Computed values

* Cu2O(100) surface bearing 5.6 bridging OH groups per nm², representing the native oxide of copper, reaction O-H* + HfCl4 → O-HfCl3* + HCl at a full inhibitor layer of aniline (bound by aniline + OH* → C6H6N* + H2O; 4.2 per nm²), less one molecule per cell,, 1.43 nm² cell, gas at 10 Pa: transition-state theory on rev-vdW-DF2//r2SCAN+rVV10 (remark: not checked against measurements; with estimated vibrations) Arrhenius activation energy of the reaction from the adsorbed state (250 °C) 0.71 eV, log10 of the rate constant of the reaction from the adsorbed state in s⁻¹ (250 °C) 6.2, log10 of the reverse rate constant in s⁻¹ (250 °C) 11.2, log10 of the reaction probability per collision (250 °C) -1.7
* hydroxylated (-111) surface of monoclinic ZrO2, with 4.5 bridging OH groups per nm², reaction O-H* + HfCl4 → O-HfCl3* + HCl at a full inhibitor layer of butanal (bound by butanal + H* → C4H9O*; 3.0 per nm²), less one molecule per cell,, 1.33 nm² cell, gas at 10 Pa: transition-state theory on r2SCAN+rVV10 (remark: not checked against measurements; from a constrained structure, not a true saddle; the true top may be higher; with estimated vibrations) Arrhenius activation energy of the reaction from the adsorbed state (250 °C) 0.52 eV, log10 of the prefactor of the reaction from the adsorbed state in s⁻¹ (250 °C) 13.1, log10 of the rate constant of the reaction from the adsorbed state in s⁻¹ (250 °C) 8.1, log10 of the reaction probability per collision (250 °C) 0.0
* amorphous SiO2 film surface with an areal OH density of 4.1/nm², reaction O-H* + HfCp(OMe)3 → O-Hf(C5H5)(OMe)2* + MeOH (HfCp(OMe)3 = (cyclopentadienyl)trimethoxohafnium) at a full inhibitor layer of bis(dimethylamino)dimethylsilane (bound by SiMe2(NMe2)2 + H* → SiC4H12N* + C2H7N; 2.1 per nm²), 1.45 nm² cell, gas at 10 Pa: transition-state theory on ωB97M-V//r2SCAN+rVV10 (remark: not checked against measurements; one patch of a glass that a learned potential made; the slab has a lower form; with estimated vibrations) Arrhenius activation energy of the reaction from the adsorbed state (250 °C) 0.58 eV, log10 of the rate constant of the reaction from the adsorbed state in s⁻¹ (250 °C) 2.8, log10 of the reverse rate constant in s⁻¹ (250 °C) 6.0, log10 of the reaction probability per collision (250 °C) -7.7
* amorphous HfO2 surface with 6.7 F atoms per nm², reaction SiMe3(NMe2) → SiMe3* + NMe2* (SiMe3(NMe2) = (dimethylamino)trimethylsilane), 1.19 nm² cell, gas at 10 Pa: transition-state theory on optB88-vdW//r2SCAN+rVV10 (remark: r2SCAN+rVV10 missed its lab check on sticking probabilities; a lower path may exist; one patch of a glass that a learned potential made; the slab has a lower form; with estimated vibrations) Arrhenius activation energy of the reaction from the adsorbed state (250 °C) 1.50 eV, log10 of the rate constant of the reaction from the adsorbed state in s⁻¹ (250 °C) -2.0, log10 of the reverse rate constant in s⁻¹ (250 °C) 1.4, log10 of the forward rate per site in s⁻¹, ignoring the reverse reaction (250 °C) -3.3